Computed values

Task: estimate the PBEsol result for PdAuZn in Cm (-1.5% biaxial strain in the (001) plane).
Answer: wavenumber of the lowest-lying optical phonon at the Brillouin zone centre (negative if imaginary) 78.57 cm⁻¹

Q: What does rVV10 give for ordered GeS1.5Te0.5 in #156?
A: The wavenumber of the lowest-lying optical phonon at the Brillouin zone centre (negative if imaginary) is 20.69 cm⁻¹.

Q: What does PBEsol give for PbGeO4 in I41md?
A: The wavenumber of the lowest-lying optical phonon at the Brillouin zone centre (negative if imaginary) is 61.97 cm⁻¹.

Task: estimate the PET-OMat-S (machine-learned potential) result for InGa4P2As3 in R3m.
Answer: wavenumber of the lowest-lying optical phonon at the Brillouin zone centre (negative if imaginary) 41.08 cm⁻¹, average κL at 300 K 20.86 W/m-K, κ_lat ⊥ c at 300 K 23.40 W/m-K and isotopically pure lattice thermal conductivity κ_pure at 300 K, averaged over x, y and z 21.14 W/m-K

Task: estimate the r2SCAN result for Ag2CuMg in Pmm2.
Answer: wavenumber of the lowest-lying optical phonon at the Brillouin zone centre (negative if imaginary) 102.8 cm⁻¹

Task: estimate the HSE06 result for dinickel boride in #140 (under an applied pressure of 3 GPa).
Answer: wavenumber of the lowest-lying optical phonon at the Brillouin zone centre (negative if imaginary) 143.5 cm⁻¹

Task: estimate the r2SCAN result for NaAlPH in P63mc.
Answer: wavenumber of the lowest-lying optical phonon at the Brillouin zone centre (negative if imaginary) 82.84 cm⁻¹, ⟨ε∞⟩ 5.235, mean long-wavelength refractive index 2.288 and signed birefringence (nε − nω) -0.358

Task: estimate the PET-MAD-S 1.6 (machine-learned potential) result for H4PbNCl3 in R3.
Answer: wavenumber of the lowest-lying optical phonon at the Brillouin zone centre (negative if imaginary) 59.36 cm⁻¹